DFT results

(001)-oriented Co1 Mg4 surface in C2/c, No. 15, slab thickness = 11.7 Å by HSE06 hybrid DFT (remark: doubtful: it includes the strain energy of another functional's geometry) => surface energy 0.9 J/m²
BaYCuSe3 in P21/m by DFT (PBEsol) (remark: doubtful) => hole mass (harmonic mean over directions) 0.732 m_e
K1 Nb1 O4 Rb2 in I-42m, No. 121, Ba atom occupying a K lattice site (Ba_{K}), sublattice concentration 1/4 by r2SCAN+rVV10 (remark: doubtful) => net spin moment of the cell 0.185 μB, largest spin moment on one atom 0.014 μB
Ti2NbGe2 in P4/mbm, (100) surface, 10.2 Å film by r2SCAN meta-GGA => density of states within about 0.2 eV of the Fermi level 0.769 states/eV per atom
Hf5 In2 Nb1 in C2/m, No. 12, Mg atom occupying an In lattice site (Mg_{In}), sublattice concentration 1/8 by r2SCAN meta-GGA => substitution energy 0.6 eV
(110)-oriented Cu1 Mg2 Y2 surface in Ibam, No. 72, slab thickness = 11.5 Å by DFT (PBEsol) => computed band gap 0.0 eV
Ni2AgSn in Ama2, (100) surface, 6.6 Å film by r2SCAN+SOC (remark: doubtful: it includes the strain energy of another functional's geometry) => surface energy 1.0 J/m²
(10-10)-oriented Cu3 Ga2 Mg1 surface in P6_3/mmc, No. 194, slab thickness = 10.8 Å by HSE06 hybrid DFT (remark: doubtful: it includes the strain energy of another functional's geometry) => surface energy 1.2 J/m²
Cr1 Se4 Sn1 Zn1 in Imma, No. 74, Sb atom occupying a Sn lattice site (Sb_{Sn}), sublattice concentration 1/4 by r2SCAN meta-GGA => density of states within about 0.4 eV of the Fermi level 0.322 states/eV per atom, spin polarisation near the Fermi level 35.44 %, net spin moment of the cell 12.1 μB, largest spin moment on one atom 3.222 μB
(110)-oriented Ga1 Ge4 Ni2 Sc4 surface in C2/m, No. 12, slab thickness = 7.6 Å by HSE12s (remark: doubtful: it includes the strain energy of another functional's geometry) => surface energy 1.8 J/m²
(110)-oriented chalcopyrite ZnSnN2 surface, slab thickness = 10.0 Å by MVS => computed smallest direct gap 0.942 eV
Ge2 La1 Pt1 Rh1, (100) thin film, ~8 Å thick, indexed on the ordered crystal's axes, outermost Pt replaced by Ir by DFT (PBEsol) => work function 4.0 eV